DFT results

When an isolated Rh adatom on Zn(0001) is calculated with r2SCAN+rVV10 (remark: this method missed its lab check on barriers; the adatom is partly embedded, or the surface buckles under it), the E<sub>d</sub> (hopping, easiest direction) is 0.399 eV.